Calculated properties

rhombohedral Li6SbBi [R-3m], +1% biaxial strain parallel to (0001), zero out-of-plane strain; PBEsol; direction-averaged hole mass m_h (harmonic mean) 0.219 mₑ; strain energy per atom 0.739 meV atom⁻¹; mean in-plane stress σ_∥ (positive = tensile) 0.910 GPa
orthorhombic ordered Ge0.75Si0.25O2 [Cmmm], +1% (001) biaxial strain; TASK; direction-averaged hole mass m_h (harmonic mean) 1.331 mₑ
trigonal GeSb2O6 [P-31m]; PBE; direction-averaged hole mass m_h (harmonic mean) 0.634 mₑ
w-BN; LDA; direction-averaged hole mass m_h (harmonic mean) 0.691 mₑ